compound	system	theory	remark	core-level C 1s binding-energy shift (relative to C bonded to 3 H and O in gaseous SiMe(OMe)3) [eV]	initial-state part of the C 1s shift (relative to C bonded to 3 H and O in gaseous SiMe(OMe)3) [eV]	final-state (screening) part of the C 1s shift (relative to C bonded to 3 H and O in gaseous SiMe(OMe)3) [eV]
(101) face of alpha-cristobalite SiO₂ carrying 4.9 hydroxyls per square nanometre as single silanols	C atom (in C3H9O5Si; bonded to 3 H and O; one of 3 alike) of the adsorbed product of the step O-SiMe(OMe)2* + O3 → O-Si(OMe)2(OOOMe)* (earlier: SiMe(OMe)3 binds at O-H and loses OMe as MeOH), coverage 0.61 × 10¹⁴ cm⁻²	r2SCAN ΔSCF on r2SCAN+rVV10 geometries	not checked against measurements; the product may have lower forms	0.24	0.83	-0.59